1. In2Al2P3As (R3m): PBEsol+SOC volume 23.4 Å³/atom
2. In2Al3GaAs4P2 (Cm, no. 8), at 4 GPa: GW (G0W0@r2SCAN) theoretical smallest direct gap 1.504 eV
3. Ba2AuAs (R3m, no. 160): GGA-PBEsol formation energy -0.83 eV/atom
4. AgZn2InSe4 (I-42m, no. 121): SevenNet-0 (machine-learned potential) (remark: without LO-TO splitting) highest zone-center phonon 196 cm-1
5. ordered Li3As0.5Sb0.5 (P-6m2, no. 187): PET-OMat-S (machine-learned potential) lowest optical phonon at the zone centre (negative if imaginary) 65.77 cm⁻¹
6. LaCo2Ga2B (P4/mmm), +3.38% shear strain between [100] and [001]: r²SCAN (remark: without LO-TO splitting) highest zone-center phonon 526 cm-1
7. ordered Sc0.6Al0.4N (R-3m, no. 166): GGA-PBEsol lowest optical phonon at the zone centre (negative if imaginary) 121.7 cm⁻¹, mean lattice thermal conductivity at 300 K 21.60 W/(m K), lattice thermal conductivity across the c axis at 300 K 22.28 W/(m K), mean lattice thermal conductivity at 300 K with a single isotope of each element 21.61 W/(m K)
8. Ir2In2B (Immm), at 1.5 GPa: r²SCAN density of states within about 0.2 eV of the Fermi level 0.299 states/eV per atom
9. Rb2AuH5 (I4mm), +3.6% biaxial strain in the (001) plane, other dimensions held: WC energy relative to the unstrained cell 5.205 meV/atom, mean in-plane stress, positive in tension 1.110 GPa
10. RhAg4 (I4/m, no. 87), uniaxial [001] strain of +2.4%: HSE theoretical band gap 0.00 eV
11. Ta4Nb5 (P-3m1, no. 164): GGA-PBEsol bulk modulus 195 GPa
12. AsSO3F (P21/m, no. 11): GGA-PBEsol lowest optical phonon at the zone centre (negative if imaginary) -101.2 cm⁻¹, mean electronic relative permittivity 3.144, long-wavelength refractive index (mean over directions) 1.773
13. CdCN2 (R-3m), +3% biaxial strain in the (11-20) plane: HSE06+BSE binding energy of the lowest direct exciton 0.413 eV, refractive index at 589 nm with excitons 2.170
14. HfPtSe3Te (P3m1, no. 156): HSE06+D3(BJ) formation energy -0.97 eV/atom
15. Cs2AsOF5 (I4mm, no. 107): r²SCAN (remark: doubtful) hole mass (harmonic mean over directions) 3.538 m_e
16. Pb6S5Se (P-3m1): MACE-MPA-0 (machine-learned potential) volume 27.7 Å³/atom
17. HfZrCo4 (F-43m): GGA-PBEsol lowest optical phonon at the zone centre (negative if imaginary) 109.7 cm⁻¹
18. Ga5PAs4 (I-4m2): TM hole mass (harmonic mean over directions) 0.144 m_e
19. Y2In2S (R-3m): r2SCAN+D3(BJ) volume 26.1 Å³/atom
20. C49 HfSi2 (Cmcm), at 4 GPa: HSE density of states within about 0.2 eV of the Fermi level 0.223 states/eV per atom
21. CaYSn2 (P4/mmm, no. 123): r2SCAN-L volume 27.2 Å³/atom
22. MgScAu2 (P4/mmm, no. 123): PET-MAD-S 1.6 (machine-learned potential) (remark: without LO-TO splitting) highest zone-center phonon 260 cm-1
23. Mo2GeN (P63/mmc, no. 194): r2SCAN+rVV10 formation energy -0.11 eV/atom
24. GeSi2 (P-3m1, no. 164), at 1 GPa: SCAN volume 20.6 Å³/atom
25. CaBi2HfO6 (R3, no. 146): SCAN theoretical band gap 3.54 eV
26. cesium dichloroiodide (P63/mmc, no. 194), in the RbICl2 lattice: r2SCANh+SOC theoretical smallest direct gap 3.104 eV
27. CuGaSeTe (I212121, no. 24): DFT-LDA lowest optical phonon at the zone centre (negative if imaginary) 59.21 cm⁻¹
28. La2Ru4ZnGe3 (P-4m2, no. 115): AM05 (remark: doubtful: it includes the strain energy of another functional's geometry) formation energy -0.42 eV/atom
29. Hg2SnGeP4 (I-4): OFR2 volume 23.7 Å³/atom
30. ZrCu5 (P6/mmm, no. 191): GGA-PBEsol resistivity times mean free path, ρλ (along c) 7.095 10⁻¹⁶ Ω m²
31. zinc blende Si0.5Ge0.5 (F-43m, no. 216): PET-OMAD-S (machine-learned potential) volume 21.2 Å³/atom
32. K2SCl6 (Fm-3m, no. 225): WC electron effective mass 0.49 m_e